First-principles data

[SG4] orthorhombic Ta-Pt-Ni compound TaPt2Ni(1 0 0) surface (Pmmn, no. 59), thickness t = 6.6 Å: work function = 4.9 eV
[PBEsol] orthorhombic W-Ir-Co compound WIrCo2(0 1 0) surface (Cmcm, no. 63), thickness t = 8.9 Å: near-Fermi-level density of states (DOS, window half-width ≈ 0.2 eV) = 1.157 states/eV per atom, spin polarization near the Fermi level = -2.01 %, largest single-site spin moment (m_max) = 0.427 μ_B
[LDA] BaNiRuGe2 (I-4m2), (100) surface, 4.0 Å film (remark: doubtful: it includes the strain energy of another functional's geometry): surface formation energy = 1.5 J/m2
[r2SCAN] RuCu3Al4 (P4/mmm): near-Fermi-level density of states (DOS, window half-width ≈ 0.4 eV) = 0.327 states/eV per atom
[r2SCAN] trigonal Mo-Pd-Au compound MoPd2Au2 (P-3m1, no. 164), neutral oxygen interstitial defect (O_i), 35-atom supercell: maximum host-atom displacement = 0.209 Å
[PBEsol] BaMgAu (P4/nmm): near-Fermi-level density of states (DOS, window half-width ≈ 0.2 eV) = 0.736 states/eV per atom
[r2SCAN+rVV10] Co5NiS8 (I-4m2), neutral Ni-on-S antisite (next to 3 Co and 1 Ni), 28-atom cell, from the pure elements: defect formation enthalpy ΔH_f = 3.7 eV
[r2SCAN] KInH (R-3m): a-axis lattice constant = 5.125 Å, unit cell dimension c = 20.87 Å